Computed values

Calculations on Ni-site Fe (site 4 of 4) in Ni9 Sb1 Sn2 (P4/mmm) (1-in-36 replacement) with MACE-MPA-0 (machine-learned potential) yield a substitution energy of 0.6 eV.

With SevenNet-l3i5 (machine-learned potential), we obtain for Pt-site Fe in Cu3Au-type Pt3In (1-in-24 replacement) a substitution energy of 0.3 eV.

With PET-OMat-S (machine-learned potential), we obtain for Co-site Mn (6-fold site) in Al5 Co2 (P63/mmc) (1-in-8 replacement) a substitution energy of 1.4 eV.

With r2SCAN, we obtain for Au-site Cd in As2 Au1 Cs5 (R-3m) (1-in-4 replacement) (remark: doubtful) a substitution energy of 1.3 eV.

With optB88-vdW, we obtain for Bi substituting for Nb in rock-salt NbC (Fm-3m) (1 in 16) (remark: doubtful: it includes the strain energy of another functional's geometry) a substitution energy of 6.9 eV.

With HSE06, we obtain for Li substituting for Pd (13-fold site) in Pd3Ge (I4/mcm) (1 in 24) a substitution energy of -0.2 eV.

With PBEsol, we obtain for Ge-site As (8-fold site) in Ge4 Ni2 Sn1 Y4 (P-1) (1-in-12 replacement) a substitution energy of -0.4 eV.

Calculations on Si-site Zn in Ni1 Si1 Ta1 (R-3m) (1-in-8 replacement) with r2SCAN-L (remark: doubtful: it includes the strain energy of another functional's geometry) yield a substitution energy of 0.8 eV.

With HSE06, we obtain for Ge-site Si in Ge1 Ni1 Pd1 (P4/nmm) (1-in-8 replacement) a substitution energy of -0.6 eV.

With optPBE-vdW, we obtain for Al-site Cd (next to 6 Al, 2 Fe and 4 La) in Al4 Fe1 La1 (Pmma) (1-in-16 replacement) (remark: doubtful: it includes the strain energy of another functional's geometry) a substitution energy of 0.8 eV.

With MS1, we obtain for Pt substituting for Au (9-fold site) in BaAu3Si (I4mm) (1 in 15) (remark: doubtful: it includes the strain energy of another functional's geometry) a substitution energy of -0.1 eV.

With r2SCAN+rVV10, we obtain for Cd-site Ag in Cd1 Pb3 S2 Te2 (Pm) (1-in-4 replacement) (remark: doubtful) a substitution energy of 1.2 eV.

With PBEsol, we obtain for Sb-site As (next to 4 Ga) in ordered Ga0.75Al0.25Sb (Amm2) (1-in-16 replacement) a substitution energy of -0.2 eV.

With PBEsol, we obtain for Si-site Mo in C2 N4 Si1 (Pn-3m) (1-in-8 replacement) a substitution energy of 3.5 eV.

Calculations on Ga-site Pb in B2 CoGa (Pm-3m) (1-in-16 replacement) with r2SCAN (remark: doubtful) yield a substitution energy of 2.4 eV.

Calculations on Zn-site Y (site 2 of 2) in ordered Cd0.5Zn0.5O (P2) (1-in-6 replacement) with TM (remark: doubtful: it includes the strain energy of another functional's geometry) yield a substitution energy of -4.4 eV.